Relaxed structures from a DFT study of these cases:
- a regular As-As bond with added S near the interface of Al2O3 on As-terminated In0.5Ga0.5As(001)
- a regular As-As bond near the interface of Al2O3 on As-terminated In0.5Ga0.5As(001)

They can include metastable forms and reference structures, such as a clean host or a free molecule. Learned potentials proposed many of the starting structures, and made any amorphous part.

A periodic cell (Al58As56Ga24H4In24O81S, charge -1, net moment 1 μB), relaxed in r2SCAN:
248
Lattice="11.849 0 0 0 11.7451 0 -0.5169 -0.4714 31.2563" pbc="T T T"
As 0.931 0.747 0.229
As 7.974 2.118 0.223
As 4.161 4.731 0.199
As 8.126 7.75 0.263
As 10.656 4.846 0.391
H 5.264 5.759 0.397
As 0.678 6.513 0.472
As 9.613 9.711 0.633
As 3.485 9.376 0.652
In 11.814 2.775 1.557
In 5.809 8.734 1.557
Ga 2.66 11.491 1.605
Ga 8.54 0.029 1.719
In 5.74 2.957 1.66
Ga 2.632 5.736 1.88
Ga 9.019 5.947 1.855
In 11.709 8.618 1.866
As 4.124 1.325 2.991
As 10.095 1.402 3.092
As 7.398 4.428 3.096
As 4.195 7.201 3.168
As 7.274 10.198 3.19
As 1.437 4.134 3.278
As 1.4 10.145 3.287
As 10.154 7.299 3.498
In 5.669 -0.063 4.619
Ga 8.699 2.843 4.556
In 11.593 11.631 4.649
Ga 2.865 2.74 4.653
In 5.725 5.726 4.673
Ga 2.816 8.654 4.652
Ga 8.668 8.766 4.744
In 11.736 5.656 4.76
As 1.435 1.307 6.09
As 7.334 1.377 6.054
As 4.184 4.212 6.142
As 10.034 4.239 6.127
As 1.469 7.201 6.143
As 7.299 7.241 6.125
As 4.132 10.169 6.106
As 10.051 10.19 6.181
Ga 8.675 -0.08 7.572
In 5.779 2.782 7.629
In 11.686 2.784 7.562
Ga 2.811 5.717 7.572
Ga 8.683 5.762 7.565
In 5.719 8.711 7.598
In 11.679 8.668 7.598
Ga 2.77 11.604 7.591
As 10.073 1.335 9.022
As 1.417 4.282 9.015
As 4.154 7.185 9.03
As 10.044 7.209 9.044
As 7.322 10.189 9.031
As 4.149 1.314 9.064
As 7.343 4.308 9.062
As 1.428 10.141 9.064
In 11.659 -0.132 10.513
Ga 2.788 2.834 10.482
Ga 8.737 2.823 10.471
In 11.632 5.705 10.499
Ga 2.797 8.637 10.498
Ga 8.665 8.705 10.497
In 5.751 -0.137 10.566
In 5.722 5.751 10.556
As 1.395 1.408 11.921
As 7.362 1.415 11.946
As 1.388 7.179 11.921
As 10.026 10.175 11.948
As 10.087 4.204 11.992
As 4.125 4.264 12.011
As 7.311 7.236 11.993
As 4.201 10.048 11.971
Ga 2.805 -0.121 13.231
Ga 8.714 -0.023 13.425
Ga 2.702 5.731 13.442
Ga 8.663 5.687 13.369
In 11.6 8.629 13.351
In 5.791 2.838 13.492
In -0.15 2.795 13.554
In 5.771 8.653 13.625
As 1.3 10.291 14.6
As 4.196 1.208 14.747
As 10.068 7.064 14.785
As 4.03 7.126 14.943
As 7.533 10.188 14.887
As 7.326 4.371 14.991
As 10.091 1.361 15.053
As 1.426 4.26 15.059
Ga 2.643 8.861 16.023
Ga 2.894 2.626 16.287
In 5.769 11.479 16.325
Ga 8.914 8.565 16.355
In -0.21 11.449 16.444
Ga 8.717 2.931 16.458
In 11.534 5.697 16.476
In 5.669 5.76 16.589
As 6.743 8.014 17.27
As 0.751 7.932 17.396
As 3.662 10.471 17.575
H 8.483 0.335 17.738
As 1.866 0.832 17.675
As 4.584 3.571 17.744
As 7.351 1.346 17.764
As 10.714 9.446 17.887
As 9.947 4.469 18.212
H 1.257 7.745 18.81
S 4.138 9.104 19.337
Al 3.02 3.977 19.443
Al 6.284 7.994 19.642
Al -0.186 3.728 19.839
O 1.394 4.656 19.768
O 9.579 11.444 19.772
Al 8.616 5.885 19.92
O 6.826 6.158 19.907
O -0.011 1.931 19.992
Al 1.591 1.069 20.094
Al 7.45 1.662 20.214
O 6.935 9.546 20.201
O 4.519 0.351 20.278
O 9.347 7.401 20.264
Al 10.383 1.002 20.507
O 9.118 2.281 20.531
O 2.759 2.485 20.607
O 3.815 5.152 20.605
Al 8.312 10.576 20.551
Al 5.523 10.717 20.62
O 6.104 2.754 20.729
Al 4.502 1.943 20.78
O 7.102 0.094 20.969
Al 5.442 5.816 20.989
Al 2.098 5.819 21.08
O 1.226 -0.129 21.282
O 5.327 7.536 21.265
O 8.672 4.956 21.516
O 2.576 7.459 21.504
O 11.112 3.875 21.558
Al 9.972 8.193 21.639
O 0.346 6.388 21.668
O -0.228 8.927 21.892
O 9.173 9.805 21.898
Al 9.316 3.347 21.969
Al 4 8.427 22.063
O 4.738 10.099 22.143
O 10.536 0.687 22.283
O 6.235 5.114 22.443
Al 0.734 10.406 22.386
O 4.4 2.641 22.513
Al 6.183 3.313 22.475
O 1.941 4.724 22.523
Al 1.079 7.833 22.453
Al 0.141 4.965 22.638
O 7.805 2.552 22.664
Al 2.71 3.189 22.79
Al 7.937 5.892 22.872
O 9.265 7.156 22.982
O 2.033 9.396 23.039
Al 9.783 10.794 23.217
Al 11.409 1.813 23.345
O 1.251 2.363 23.329
O 10.118 2.998 23.642
Al 4.842 11.011 23.651
O 5.93 0.774 23.803
O 4.06 7.749 23.783
O -0.381 10.724 23.841
O 8.531 -0.008 24.025
Al 7.538 1.449 24.008
O 3.569 0.539 24.173
O 1.189 7.365 24.174
O 6.097 3.202 24.327
O 8.337 4.845 24.34
O -0.404 5.166 24.339
O 7.079 6.995 24.288
O 6.174 10.024 24.43
Al 4.663 1.971 24.462
O 3.214 3.306 24.636
Al 8.809 7.682 24.625
Al 2.601 8.591 24.619
O 9.088 9.405 24.565
Al 5.374 7.212 24.803
Al 9.955 4.281 24.88
O 3.796 9.992 24.921
Al 7.768 10.435 25.001
O -0.064 1.409 25.054
Al 6.678 4.713 25.06
Al 1.521 2.381 25.237
O 5.084 5.508 25.289
Al -0.116 -0.295 25.422
Al 0.796 6.098 25.354
Al 3.049 -0.28 25.715
O 7.943 1.681 25.791
Al 3.592 4.63 25.817
O 2.457 5.905 25.965
O 9.582 6.956 25.975
Al 5.355 9.872 26.04
O 1.379 10.745 25.966
O 2.463 1.31 26.322
O 4.958 2.006 26.286
O 0.985 3.679 26.261
O 5.357 8.111 26.347
O 9.882 3.463 26.439
O 2.26 8.446 26.376
O 10.327 0.014 26.503
Al 9.575 1.667 26.586
O 7.153 10.28 26.641
Al 6.594 2.381 26.716
O 6.855 4.146 26.713
O 4.456 11.148 26.922
O 0.296 6.705 26.961
Al 10.58 7.561 27.26
O 11.165 9.25 27.294
Al 1.157 9.558 27.377
O 3.51 3.867 27.465
Al 2.161 6.982 27.506
Al 3.529 2.049 27.555
Al 1.132 3.664 27.995
Al 10.644 10.823 28.018
Al 5.23 7.632 28.068
Al 9.716 3.718 28.285
Al 6.784 4.866 28.318
O 3.859 6.538 28.264
Al 7.717 10.033 28.302
O 9.417 1.938 28.361
O 6.931 2.043 28.387
O 6.617 6.598 28.439
O 8.434 8.477 28.395
O 0.486 11.133 28.398
O 1.874 2.143 28.65
O 11.373 4.121 28.682
O 1.709 5.306 28.713
O 1.785 8.448 28.705
Al 4.779 11.244 28.681
O 8.485 4.915 28.755
O 4.728 9.169 28.81
O 9.076 11.128 28.759
O 4.48 1.36 28.928
O 10.342 6.771 28.855
Al 3.648 4.9 28.981
Al 8.454 6.865 29.109
O 6.572 11.192 29.05
Al 8.033 0.837 29.192
O 5.456 4.116 29.195
O 2.998 11.053 29.207
Al -0.064 5.76 29.314
Al 1.571 0.471 29.366
Al 3.082 9.288 29.604
Al 5.719 2.379 29.676
H 9.527 9.423 30.461

A periodic cell (Al58As56Ga24H4In24O81S), relaxed in r2SCAN:
248
Lattice="11.849 0 0 0 11.7451 0 -0.5169 -0.4714 31.2563" pbc="T T T"
As 0.912 0.746 0.206
As 7.943 2.069 0.249
As 4.133 4.718 0.212
As 8.098 7.746 0.246
As 10.629 4.842 0.4
H 5.241 5.739 0.419
As 0.655 6.504 0.495
As 3.445 9.362 0.643
As 9.578 9.705 0.637
In 11.781 2.759 1.555
In 5.768 8.725 1.555
Ga 2.621 11.481 1.599
Ga 8.502 0.006 1.747
In 5.701 2.945 1.68
Ga 2.603 5.721 1.9
Ga 8.979 5.95 1.851
In 11.669 8.616 1.875
As 4.072 1.32 3.004
As 10.057 1.398 3.105
As 7.358 4.43 3.104
As 4.153 7.203 3.181
As 7.219 10.187 3.204
As 1.386 4.125 3.289
As 1.359 10.148 3.296
As 10.102 7.302 3.505
In 5.615 -0.068 4.629
Ga 8.656 2.846 4.564
Ga 2.811 2.738 4.668
In 5.68 5.727 4.685
Ga 2.767 8.654 4.665
In 11.551 11.632 4.664
In 11.68 5.653 4.761
Ga 8.613 8.768 4.756
As 1.377 1.318 6.118
As 7.275 1.385 6.062
As 9.976 4.25 6.147
As 7.239 7.252 6.15
As 4.075 10.177 6.128
As 4.121 4.224 6.155
As 1.402 7.204 6.15
As 9.988 10.203 6.193
Ga 8.613 -0.063 7.583
In 5.716 2.79 7.631
In 11.625 2.799 7.585
Ga 2.737 5.722 7.583
Ga 8.621 5.775 7.584
In 5.662 8.727 7.625
In 11.609 8.673 7.598
Ga 2.709 11.611 7.61
As 9.996 1.361 9.047
As 4.06 7.21 9.04
As 4.083 1.335 9.084
As 1.347 4.299 9.055
As 7.268 4.322 9.076
As 9.977 7.231 9.07
As 1.343 10.155 9.073
As 7.261 10.22 9.066
In 11.582 -0.111 10.518
Ga 2.714 2.834 10.511
Ga 8.659 2.852 10.495
In 11.558 5.734 10.53
In 5.624 5.766 10.537
Ga 2.693 8.65 10.509
Ga 8.607 8.736 10.522
In 5.69 -0.09 10.593
As 1.311 1.407 11.956
As 7.296 1.459 12.005
As 9.998 4.242 12.024
As 4.051 4.285 12.031
As 1.291 7.216 11.98
As 7.202 7.264 11.972
As 4.092 10.093 11.954
As 9.985 10.195 11.998
Ga 2.708 -0.13 13.278
Ga 8.694 0.021 13.442
Ga 2.612 5.73 13.448
Ga 8.541 5.734 13.352
In 5.731 2.912 13.541
In 11.555 8.692 13.463
In 11.614 2.816 13.563
In 5.65 8.696 13.553
As 4.017 1.34 14.736
As 9.849 7.166 14.797
As 1.275 10.324 14.777
As 7.322 10.315 14.832
As 3.91 7.197 14.921
As 10.059 1.375 15.11
As 1.304 4.312 15.082
As 7.231 4.498 15.065
Ga 2.396 8.694 16.186
Ga 8.714 8.833 16.241
In 5.593 -0.03 16.25
Ga 2.695 2.65 16.397
Ga 8.63 2.956 16.427
In 11.3 5.688 16.393
In -0.159 -0.164 16.64
In 5.416 5.85 16.605
As 0.365 7.887 17.401
As 6.726 7.992 17.584
H 8.385 0.338 17.691
As 2.09 0.685 17.731
As 7.298 1.401 17.746
As 4.552 3.583 17.686
As 10.469 9.529 17.866
As 5.215 9.893 18.125
As 9.968 4.409 18.26
S 3.249 8.953 18.285
H 0.837 7.673 18.821
Al 3.048 3.929 19.442
O 9.654 -0.233 19.753
O 1.446 4.653 19.754
O 6.942 5.868 19.847
Al -0.122 3.734 19.863
O 0.04 1.955 19.99
Al 8.698 5.659 19.992
Al 7.034 7.796 19.991
Al 1.619 1.051 20.079
Al 7.489 1.734 20.183
O 4.53 0.315 20.412
O 8.885 7.42 20.424
O 7.095 9.515 20.384
Al 10.444 1.054 20.518
O 9.156 2.325 20.528
O 2.797 2.484 20.644
O 3.866 5.126 20.572
Al 8.416 10.652 20.561
Al 5.678 10.754 20.565
O 6.112 2.771 20.724
Al 4.524 1.921 20.84
O 7.165 0.14 20.886
Al 5.519 5.715 20.881
Al 2.176 5.823 21.043
O 5.506 7.474 21.098
O 1.185 -0.129 21.276
O 2.689 7.484 21.437
O 11.18 3.86 21.59
O 8.784 4.933 21.631
O 0.425 6.384 21.598
Al 9.929 8.219 21.68
O -0.227 8.878 21.843
O 9.256 9.865 21.904
Al 9.374 3.3 22.032
Al 4.201 8.288 22.018
O 4.787 9.993 22.009
O 10.54 0.75 22.298
O 6.284 5.111 22.419
Al 1.145 7.836 22.397
Al 0.718 10.389 22.37
O 4.445 2.653 22.538
Al 6.222 3.315 22.478
O 2.016 4.756 22.511
Al 0.214 4.988 22.63
O 7.834 2.531 22.657
Al 2.751 3.207 22.787
Al 7.971 5.886 22.937
O 9.344 7.147 23.009
O 1.992 9.384 23.044
Al 9.805 10.848 23.246
O 1.285 2.407 23.328
Al 11.455 1.842 23.358
Al 4.839 10.954 23.555
O 5.935 0.731 23.747
O 10.143 2.997 23.69
O 4.152 7.698 23.732
O -0.368 10.731 23.828
O 8.518 0.007 24.015
Al 7.515 1.462 24.026
O 3.578 0.499 24.117
O 1.282 7.281 24.099
O 7.14 7.057 24.232
O 6.158 3.134 24.329
O -0.365 5.161 24.323
Al 4.678 1.921 24.443
O 8.35 4.842 24.402
O 6.182 9.99 24.366
O 3.26 3.293 24.639
Al 8.858 7.706 24.635
Al 2.636 8.55 24.568
O 9.114 9.428 24.554
Al 5.447 7.176 24.795
Al 9.998 4.292 24.916
O 3.817 9.955 24.852
O -0.001 1.399 25.041
Al 7.76 10.431 24.961
Al 6.721 4.608 25.122
Al 1.562 2.382 25.23
O 5.165 5.47 25.281
Al 0.865 6.06 25.327
Al -0.081 -0.294 25.415
Al 3.067 -0.312 25.671
O 7.942 1.646 25.818
Al 3.654 4.607 25.824
O 1.404 10.727 25.946
O 2.524 5.887 25.951
O 9.613 6.937 25.967
Al 5.363 9.841 25.986
O 2.498 1.287 26.288
O 4.979 1.948 26.269
O 1.014 3.683 26.251
O 5.375 8.084 26.326
O 2.283 8.422 26.327
O 10.356 0.016 26.488
O 9.898 3.444 26.461
Al 9.573 1.65 26.609
O 7.148 10.254 26.597
Al 6.596 2.305 26.771
O 6.854 4.069 26.768
O 0.342 6.685 26.913
O 4.454 11.093 26.886
Al 10.633 7.526 27.243
O 11.187 9.226 27.264
Al 1.181 9.536 27.344
Al 3.538 2.019 27.542
O 3.556 3.84 27.462
Al 2.19 6.966 27.481
Al 1.135 3.645 27.99
Al 10.659 10.796 27.995
Al 5.245 7.608 28.058
Al 9.726 3.693 28.314
O 3.875 6.512 28.257
Al 7.723 10.006 28.26
O 9.416 1.915 28.382
O 6.934 2.002 28.437
Al 6.789 4.826 28.36
O 6.625 6.562 28.425
O 8.432 8.451 28.37
O 0.5 11.106 28.377
O 1.884 2.117 28.619
O -0.463 4.091 28.697
O 1.72 5.278 28.709
O 1.806 8.424 28.666
O 9.084 11.098 28.725
Al 4.783 11.198 28.652
O 8.498 4.899 28.766
O 10.374 6.746 28.835
O 4.732 9.142 28.801
O 4.486 1.32 28.908
Al 3.653 4.877 28.986
O 6.579 11.154 29.021
Al 8.469 6.845 29.091
Al 8.036 0.79 29.218
O 5.457 4.081 29.235
O 3.003 11.025 29.188
Al 1.578 0.445 29.348
Al -0.05 5.726 29.346
Al 3.084 9.263 29.593
Al 5.702 2.335 29.706
H 9.482 9.445 30.465

A periodic cell (Al58As56Ga24H4In24O81S), relaxed in r2SCAN:
248
Lattice="11.849 0 0 0 11.7451 0 -0.5169 -0.4714 31.2563" pbc="T T T"
As 0.926 0.714 0.234
As 7.965 2.096 0.24
As 4.137 4.693 0.187
As 8.12 7.724 0.26
As 10.635 4.785 0.381
H 5.244 5.711 0.412
As 0.654 6.459 0.487
As 3.481 9.329 0.628
As 9.611 9.681 0.636
In 11.798 2.726 1.569
In 5.801 8.695 1.552
Ga 2.652 11.434 1.601
Ga 8.533 -0.017 1.732
In 5.728 2.901 1.666
Ga 9.007 5.892 1.843
Ga 2.619 5.678 1.891
In 11.695 8.566 1.876
As 4.121 1.257 2.993
As 10.092 1.343 3.108
As 7.393 4.37 3.097
As 4.195 7.147 3.166
As 7.274 10.133 3.201
As 1.431 4.071 3.289
As 1.402 10.083 3.289
As 10.147 7.229 3.496
Ga 8.694 2.779 4.565
In 5.667 11.614 4.626
Ga 2.865 2.665 4.655
In 5.724 5.662 4.671
Ga 2.816 8.588 4.657
In 11.594 11.559 4.654
In 11.73 5.592 4.766
Ga 8.669 8.686 4.75
As 1.451 1.218 6.099
As 7.342 1.295 6.064
As 4.199 4.128 6.14
As 10.044 4.159 6.141
As 1.479 7.121 6.149
As 7.323 7.14 6.137
As 4.141 10.091 6.122
As 10.065 10.1 6.183
In 5.788 2.696 7.635
In 11.703 2.694 7.56
Ga 2.826 5.625 7.565
Ga 8.702 5.664 7.597
In 5.741 8.615 7.584
In 11.691 8.579 7.607
Ga 2.777 11.513 7.615
Ga 8.689 11.571 7.567
As 10.102 1.226 9.015
As 1.448 4.178 9.014
As 4.189 7.081 9.017
As 7.356 10.072 9.025
As 4.172 1.221 9.087
As 7.367 4.189 9.093
As 10.082 7.108 9.077
As 1.44 10.035 9.095
Ga 2.805 2.737 10.501
Ga 8.77 2.681 10.481
In -0.163 5.594 10.513
Ga 2.844 8.518 10.491
Ga 8.694 8.604 10.513
In 5.774 11.472 10.547
In 11.66 11.512 10.534
In 5.739 5.648 10.556
As 7.431 1.204 11.948
As 1.419 1.291 11.937
As 1.502 7.022 11.937
As 10.131 4.075 11.978
As 4.163 4.159 12.039
As 7.337 7.127 11.997
As 4.222 9.936 11.978
As 10.053 10.054 12.003
Ga 2.826 11.508 13.249
Ga 8.71 5.563 13.328
In -0.122 8.515 13.293
In 5.84 2.652 13.4
Ga 8.734 -0.198 13.53
Ga 2.789 5.609 13.543
In -0.124 2.677 13.56
In 5.79 8.533 13.607
As 1.368 10.149 14.638
As 4.252 1.087 14.724
As 10.192 6.937 14.671
As 7.378 4.16 14.87
As 7.432 10.068 15.02
As 10.144 1.236 15.104
As 1.46 4.099 15.114
As 4.084 7.091 15.062
Ga 9.02 8.489 16.138
Ga 2.728 8.88 16.206
Ga 2.937 2.407 16.293
Ga 8.736 2.818 16.449
In 5.68 5.473 16.449
In 11.568 5.602 16.463
In -0.149 11.302 16.458
In 5.622 11.383 16.475
As 7.634 6.944 17.413
As 0.757 7.838 17.427
As 2.006 0.521 17.743
H 8.428 0.28 17.811
As 7.313 1.308 17.788
As 4.54 3.454 17.789
As 10.668 9.319 17.843
As 3.649 10.393 17.928
S 5.851 8.264 17.987
As 9.968 4.426 18.216
H 1.172 7.639 18.872
Al 2.969 4.055 19.414
O 1.355 4.734 19.736
O 9.624 -0.238 19.766
Al -0.188 3.762 19.839
Al 8.468 5.922 19.785
O 0.017 1.967 19.93
O 6.704 6.071 19.983
Al 6.707 7.995 20.026
Al 1.596 1.082 20.091
Al 7.46 1.829 20.207
O 4.559 0.471 20.329
O 6.855 9.761 20.311
Al 10.402 1.082 20.502
O 9.143 2.373 20.522
O 2.719 2.539 20.504
O 8.646 7.641 20.455
O 3.743 5.25 20.566
Al 8.316 10.744 20.561
Al 4.481 2.106 20.69
O 6.099 2.893 20.699
Al 5.652 10.999 20.815
Al 2.049 5.917 21.032
Al 5.332 5.909 21.015
O 7.173 0.291 21.055
O 1.184 -0.079 21.297
O 5.312 7.668 21.258
O 2.544 7.587 21.423
O 8.681 5.064 21.483
O 11.128 3.907 21.565
O 0.31 6.453 21.614
Al 9.792 8.317 21.673
O -0.34 8.971 21.861
O 9.102 9.944 21.923
Al 9.3 3.448 21.962
Al 3.97 8.489 22.095
O 4.651 10.188 22.088
O 10.527 0.778 22.284
O 4.354 2.778 22.447
Al 1.013 7.906 22.414
Al 0.644 10.462 22.381
Al 6.144 3.416 22.451
O 1.934 4.846 22.506
O 6.173 5.216 22.472
O 7.774 2.66 22.638
Al 0.127 5.043 22.628
Al 2.698 3.324 22.836
Al 7.906 5.978 22.849
O 9.277 7.22 23.003
O 1.951 9.451 23.021
Al 9.733 10.907 23.247
Al 11.388 1.93 23.33
O 1.228 2.497 23.328
O 10.075 3.087 23.641
Al 4.752 11.083 23.644
O 5.865 0.843 23.732
O 4.019 7.803 23.773
O 11.411 10.772 23.843
O 8.462 0.091 24.02
Al 7.465 1.555 23.988
O 1.159 7.402 24.128
O 3.512 0.616 24.166
O 7.055 7.133 24.228
O 6.072 3.234 24.304
O 8.289 4.935 24.336
O 11.414 5.233 24.323
O 6.104 10.113 24.402
Al 4.627 2.029 24.462
O 3.212 3.383 24.64
Al 8.776 7.767 24.632
Al 2.536 8.644 24.606
O 9.033 9.495 24.553
Al 5.358 7.27 24.782
Al 9.915 4.366 24.883
O 3.73 10.054 24.888
O -0.072 1.467 25.015
Al 7.701 10.518 24.981
Al 6.648 4.731 25.06
Al 1.487 2.447 25.235
O 5.078 5.567 25.275
Al 0.77 6.154 25.339
Al -0.15 -0.224 25.412
Al 2.996 -0.218 25.712
O 7.88 1.74 25.79
Al 3.58 4.703 25.831
O 2.435 5.971 25.946
O 9.543 7.021 25.973
Al 5.302 9.925 26.023
O 1.337 10.805 25.954
O 2.427 1.378 26.317
O 4.925 2.049 26.279
O 0.956 3.748 26.254
O 5.31 8.166 26.321
O 9.836 3.522 26.431
O 2.209 8.502 26.357
O 10.295 0.092 26.487
Al 9.513 1.729 26.582
O 7.097 10.32 26.618
O 6.81 4.18 26.715
Al 6.55 2.417 26.752
O 0.265 6.765 26.935
O 4.402 11.197 26.903
Al 10.551 7.614 27.261
O 11.126 9.309 27.284
Al 1.115 9.616 27.371
O 3.485 3.922 27.463
Al 2.12 7.037 27.498
Al 3.49 2.103 27.559
Al 1.098 3.717 27.991
Al 5.196 7.68 28.048
Al 10.609 10.886 28.002
Al 9.682 3.765 28.291
Al 6.75 4.916 28.318
O 3.824 6.587 28.25
Al 7.68 10.074 28.279
O 9.37 1.988 28.355
O 6.891 2.095 28.419
O 6.582 6.648 28.415
O 8.402 8.52 28.381
O 0.453 11.193 28.381
O 1.84 2.193 28.648
O 11.34 4.166 28.671
O 8.453 4.969 28.745
O 1.675 5.362 28.704
O 1.75 8.502 28.689
O 9.037 11.171 28.736
Al 4.742 11.287 28.667
O 4.696 9.22 28.781
O 4.446 1.405 28.92
O 10.323 6.817 28.854
Al 3.616 4.953 28.985
O 6.535 11.235 29.025
Al 8.426 6.909 29.101
Al 7.99 0.87 29.198
O 5.424 4.169 29.197
O 2.968 11.093 29.205
Al -0.096 5.795 29.331
Al 1.542 0.512 29.369
Al 3.056 9.325 29.594
Al 5.668 2.43 29.704
H 9.525 9.404 30.463

A periodic cell (Al58As56Ga24H4In24O81S), relaxed in r2SCAN:
248
Lattice="11.849 0 0 0 11.7451 0 -0.5169 -0.4714 31.2563" pbc="T T T"
As 0.925 0.732 0.228
As 7.977 2.1 0.245
As 4.155 4.72 0.21
As 8.12 7.741 0.262
As 10.645 4.826 0.398
H 5.262 5.741 0.424
As 0.667 6.495 0.49
As 9.607 9.699 0.639
As 3.477 9.356 0.65
In 11.805 2.755 1.561
In 5.801 8.72 1.558
Ga 2.649 11.47 1.604
Ga 8.534 0.009 1.733
In 5.73 2.934 1.671
Ga 2.622 5.717 1.893
Ga 9.007 5.931 1.855
In 11.695 8.601 1.876
As 4.111 1.302 2.995
As 10.089 1.383 3.102
As 7.388 4.41 3.1
As 4.186 7.186 3.172
As 7.264 10.176 3.198
As 1.425 4.111 3.285
As 1.391 10.126 3.291
As 10.139 7.279 3.504
Ga 8.689 2.825 4.557
In 5.657 11.66 4.621
Ga 2.854 2.716 4.656
In 5.713 5.706 4.673
Ga 2.804 8.634 4.653
Ga 8.654 8.744 4.749
In 11.585 11.607 4.652
In 11.722 5.634 4.759
As 1.427 1.28 6.096
As 7.323 1.356 6.056
As 4.173 4.19 6.143
As 10.022 4.219 6.132
As 1.456 7.178 6.143
As 7.286 7.217 6.133
As 4.12 10.148 6.111
As 10.04 10.168 6.184
Ga 8.664 -0.1 7.568
In 5.769 2.761 7.625
In 11.674 2.757 7.555
Ga 2.797 5.691 7.566
Ga 8.669 5.739 7.567
In 11.664 8.642 7.592
In 5.702 8.686 7.597
Ga 2.761 11.577 7.595
As 10.062 1.314 9.023
As 1.406 4.254 9.011
As 4.138 7.156 9.031
As 10.03 7.186 9.047
As 7.309 10.166 9.027
As 4.142 1.293 9.068
As 7.332 4.282 9.069
As 1.415 10.107 9.066
In 11.649 -0.158 10.498
Ga 2.777 2.81 10.474
Ga 8.73 2.8 10.471
In 5.71 5.73 10.55
In 11.615 5.67 10.485
Ga 2.773 8.593 10.496
Ga 8.646 8.683 10.489
In 5.75 -0.153 10.559
As 1.38 1.386 11.913
As 1.367 7.125 11.931
As 4.189 10.019 11.946
As 10.015 10.152 11.94
As 7.368 1.386 11.958
As 4.113 4.241 12.013
As 10.074 4.183 12.001
As 7.298 7.214 11.995
Ga 2.787 -0.161 13.189
In 11.554 8.569 13.327
Ga 8.735 -0.047 13.429
Ga 8.65 5.668 13.37
In -0.16 2.77 13.548
In 5.803 2.84 13.472
Ga 2.681 5.676 13.456
In 5.747 8.639 13.6
As 1.269 10.247 14.543
As 4.2 1.177 14.69
As 10.028 7.047 14.815
As 4.003 7.111 14.929
As 7.524 10.165 14.873
As 7.317 4.363 15.004
As 10.104 1.349 15.085
As 1.42 4.182 15.102
Ga 2.554 8.8 15.979
In 5.856 -0.153 16.266
Ga 2.935 2.514 16.287
Ga 8.85 8.548 16.385
In -0.216 11.36 16.408
Ga 8.727 2.942 16.475
In 11.524 5.664 16.469
In 5.625 5.744 16.574
As 6.612 8.053 17.25
As 0.714 7.907 17.411
As 3.71 10.48 17.418
As 1.986 0.564 17.701
As 4.577 3.551 17.731
H 8.496 0.355 17.772
As 7.372 1.372 17.805
As 10.679 9.423 17.904
As 9.948 4.471 18.23
H 1.258 7.743 18.812
S 4.004 9.341 19.297
Al 3.023 4.002 19.421
Al 6.285 8.027 19.631
O 1.394 4.674 19.748
O 9.593 -0.288 19.77
Al -0.166 3.719 19.838
O 0.036 1.913 19.9
Al 8.639 5.902 19.947
O 6.855 6.214 19.927
Al 1.643 1.041 20.094
O 6.915 9.587 20.175
O 4.543 0.415 20.291
Al 7.459 1.697 20.267
O 9.37 7.423 20.254
Al 10.414 1.015 20.492
O 9.144 2.297 20.53
O 2.768 2.485 20.479
Al 8.316 10.597 20.548
O 3.817 5.177 20.572
Al 5.526 10.776 20.625
O 6.109 2.804 20.728
Al 4.496 2.01 20.768
O 7.117 0.117 20.988
Al 5.435 5.862 20.966
Al 2.096 5.834 21.059
O 5.236 7.599 21.14
O 1.253 -0.106 21.314
O 8.696 4.974 21.538
O 2.564 7.48 21.472
O 11.15 3.841 21.564
Al 9.989 8.21 21.637
O 0.338 6.391 21.662
O -0.213 8.943 21.892
O 9.18 9.82 21.888
Al 9.33 3.357 21.977
Al 3.961 8.464 22.078
O 4.739 10.119 22.131
O 10.57 0.725 22.269
O 6.229 5.169 22.424
Al 1.08 7.835 22.446
Al 0.756 10.414 22.397
O 4.373 2.706 22.489
Al 6.174 3.363 22.472
O 1.958 4.762 22.52
O 7.798 2.579 22.645
Al 0.151 4.97 22.64
Al 2.73 3.266 22.906
Al 7.941 5.922 22.888
O 9.291 7.174 22.979
O 2.07 9.393 23.019
Al 9.791 10.802 23.217
Al 11.42 1.848 23.35
O 1.263 2.42 23.369
Al 4.847 11.034 23.645
O 10.113 3.022 23.652
O 5.931 0.805 23.78
O 4.08 7.752 23.77
O -0.369 10.735 23.834
O 8.542 0.022 24.006
Al 7.541 1.475 23.997
O 3.579 0.561 24.18
O 7.098 7.062 24.25
O 1.204 7.378 24.167
O 6.092 3.225 24.312
O -0.393 5.176 24.34
O 8.327 4.872 24.358
O 6.186 10.063 24.426
Al 4.68 1.981 24.486
Al 8.828 7.718 24.616
Al 2.617 8.596 24.624
O 9.106 9.442 24.551
O 3.247 3.337 24.679
Al 5.403 7.233 24.798
Al 9.956 4.308 24.894
O 3.807 10.004 24.91
Al 7.781 10.469 24.998
O -0.064 1.415 25.054
Al 6.687 4.695 25.096
Al 1.507 2.384 25.276
O 5.118 5.533 25.308
Al -0.114 -0.291 25.422
Al 0.804 6.117 25.355
Al 3.058 -0.272 25.72
O 7.941 1.69 25.789
Al 3.624 4.662 25.856
O 2.465 5.916 25.966
O 9.595 6.979 25.962
Al 5.371 9.889 26.036
O 1.387 10.753 25.955
O 2.474 1.319 26.334
O 4.975 2.008 26.298
O 0.984 3.687 26.288
O 5.371 8.129 26.341
O 9.881 3.475 26.446
O 2.274 8.456 26.377
O 10.326 0.021 26.5
Al 9.577 1.677 26.589
O 7.171 10.293 26.636
O 6.856 4.128 26.739
Al 6.606 2.363 26.754
O 4.464 11.153 26.922
O 0.304 6.724 26.955
Al 10.585 7.574 27.263
O 11.173 9.263 27.291
Al 1.165 9.569 27.377
O 3.53 3.878 27.484
Al 2.163 6.992 27.514
Al 3.535 2.059 27.573
Al 1.133 3.674 28.02
Al 10.654 10.834 28.02
Al 5.236 7.64 28.064
Al 9.721 3.721 28.299
Al 6.789 4.868 28.339
O 3.866 6.542 28.262
Al 7.731 10.034 28.298
O 9.422 1.94 28.363
O 6.942 2.04 28.421
O 6.621 6.602 28.432
O 8.446 8.476 28.382
O 0.499 11.147 28.388
O 1.886 2.153 28.663
O -0.474 4.126 28.7
O 1.711 5.32 28.722
O 1.788 8.457 28.703
Al 4.787 11.242 28.686
O 8.492 4.923 28.761
O 4.732 9.174 28.809
O 9.089 11.127 28.767
O 4.491 1.361 28.936
O 10.351 6.776 28.855
Al 3.655 4.912 29.002
O 6.582 11.187 29.05
Al 8.461 6.87 29.11
Al 8.043 0.829 29.214
O 5.465 4.119 29.221
O 3.006 11.057 29.212
Al -0.063 5.765 29.335
Al 1.579 0.475 29.374
Al 3.086 9.291 29.607
Al 5.722 2.38 29.704
H 9.524 9.418 30.469
